Formula	Case	Method	Remark	Quadrupole coupling C_Q of ⁶⁷Zn [MHz]	Field-gradient asymmetry η
amorphous InGaZnO4	Zn atom (with a share of the trapped electrons; neighbours O at 1.94, 2.02 and 2.11 Å; nearest metal Ga at 2.58 Å; 1.56 Å from the defect) at an O vacancy holding one H (charge -1; as H on metal; the missing O was bonded to 1 In and 2 Ga; nearest metals Ga at 1.5 Å, Zn at 1.6 Å, Zn at 2.3 Å, Ga at 2.5 Å and Ga at 3.0 Å)	HSE06 on r²SCAN geometries	such values missed their lab check; a learned potential made the glass; metals trap two of the electrons, and in HSE06 such forms are almost never as stable as charge +1	-16.2	0.80